Relaxed structures from a DFT study of a free-standing (101) film of 5 cation layers cut from tetragonal (P42/nmc) HfO2; indexed on a 3.6 × 3.6 × 5.2 Å cell, with 4 × (O replaced by NH) on each face per 45 Å² cell

They can include metastable forms, forms that only their symmetry keeps from distorting, and reference structures, such as a clean host or a free molecule. Many lattices were held, and may come from another functional. Learned potentials proposed many of the starting structures, and made any amorphous part.

A film (8 H, 20 Hf, 8 N and 32 O atoms), relaxed in r2SCAN+rVV10:
68
Lattice="7.1306 0 0 3.5653 6.2695 0 0 0 29.7" pbc="T T F"
H 3.567 0.272 6.992
H 7.137 0.275 6.988
H 5.351 3.671 7.096
H 8.912 3.669 7.096
N 3.568 0.329 8.012
N 7.136 0.332 8.008
N 5.353 3.639 8.118
N 8.913 3.638 8.119
Hf 3.567 4.625 9.007
Hf 7.133 4.625 9.004
Hf 1.783 1.446 9.067
Hf 5.35 1.447 9.067
O 7.132 2.343 9.726
O 3.568 2.351 9.717
O 5.347 5.781 9.875
O 8.922 5.783 9.872
O 3.566 4.449 11.075
O 7.142 4.453 11.068
O 1.789 1.627 11.318
O 5.346 1.626 11.319
Hf 3.567 2.546 11.907
Hf 7.132 2.545 11.914
Hf 5.349 5.661 11.954
Hf 8.912 5.654 11.952
O 7.13 0.261 12.541
O 3.566 0.254 12.558
O 5.362 3.759 12.773
O 8.913 3.754 12.787
O 3.587 2.367 13.986
O 7.134 2.36 14.001
O 5.344 5.878 14.26
O 8.915 5.869 14.259
Hf 7.126 0.48 14.846
Hf 3.567 0.488 14.852
Hf 5.334 3.586 14.852
Hf 8.91 3.606 14.871
O 7.115 4.475 15.445
O 3.565 4.471 15.459
O 1.82 1.723 15.712
O 5.345 1.707 15.714
O 7.128 0.325 16.916
O 3.629 0.306 16.951
O 5.333 3.785 17.141
O 8.9 3.879 17.169
Hf 7.086 4.665 17.738
Hf 1.749 1.505 17.795
Hf 5.329 1.551 17.789
Hf 3.567 4.683 17.791
O 3.537 2.464 18.347
O 7.108 2.479 18.348
O 5.343 5.84 18.544
O 9.05 5.959 18.739
O 7.146 4.598 19.825
O 3.722 4.501 19.927
N 1.729 1.625 19.965
O 5.318 1.895 20.08
Hf 3.376 2.518 20.584
Hf 7.163 2.655 20.573
Hf 5.295 5.862 20.62
Hf 8.957 5.764 20.757
O 7.091 0.401 21.451
N 3.608 0.483 21.616
N 8.971 3.756 21.693
N 5.808 4.001 22.027
H 3.539 0.418 22.634
H 5.08 3.599 22.622
H 8.91 3.736 22.712
H 6.465 4.383 22.708

A film (8 H, 20 Hf, 8 N and 32 O atoms), relaxed in r2SCAN+rVV10:
68
Lattice="7.1306 0 0 3.5653 6.2695 0 0 0 30.2" pbc="T T F"
H 4.878 5.541 7.004
H 7.251 0.359 7.161
H 8.988 4.929 7.222
H 1.887 3.314 7.251
N 4.357 6.081 7.691
N 8.969 4.133 7.857
O 5.343 3.45 8.354
O 3.73 0.149 8.467
O 7.29 2.073 9.108
Hf 7.059 4.335 9.082
Hf 1.915 0.972 9.253
Hf 5.254 1.488 9.293
Hf 3.708 4.446 9.276
O 3.348 2.422 9.625
O 9.45 5.858 9.885
N 5.447 5.433 10.11
O 7.681 4.047 10.937
N 5.339 1.711 11.303
O 3.567 4.286 11.402
O 1.738 1.499 11.477
Hf 8.949 5.555 11.901
Hf 3.543 2.352 12.12
Hf 7.11 2.447 12.219
Hf 5.21 5.638 12.176
O 3.586 0.023 12.592
O 7.006 0.248 12.778
O 5.633 3.804 12.959
O 8.93 3.75 13.097
O 3.899 2.165 14.095
O 7.151 2.324 14.262
O 5.275 5.883 14.44
O 8.901 5.879 14.77
Hf 5.339 3.554 15.004
Hf 3.473 0.404 15.142
Hf 8.791 3.714 15.127
Hf 7.109 0.482 15.174
O 3.58 4.294 15.714
O 7.003 4.512 15.706
O 1.909 1.798 15.868
O 5.584 1.85 16.166
O 0.419 0.182 17.148
O 3.544 0.386 17.161
O 8.8 3.832 17.42
O 5.355 3.982 17.811
Hf 1.779 1.612 17.949
Hf 3.432 4.707 18.054
Hf 5.272 1.772 18.167
Hf 7.16 4.814 18.259
O 3.447 2.595 18.789
O 8.948 6.066 18.759
N 7.157 2.262 18.898
O 2.348 0.039 19.285
N 3.656 4.927 20.108
O 7.696 4.466 20.261
O 5.116 1.667 20.536
Hf 7.051 2.585 20.892
Hf 9.046 5.906 20.905
Hf 3.686 3.121 20.971
Hf 5.264 6.027 21.127
O 1.942 2.001 21.17
O 5.52 3.929 21.718
O 7.095 0.637 21.844
N 7.189 6.196 22.326
N 2.562 4.294 22.516
H 3.675 0.743 22.934
H 9.027 3.742 23.049
H 7.217 5.397 22.956
H 3.064 4.86 23.196
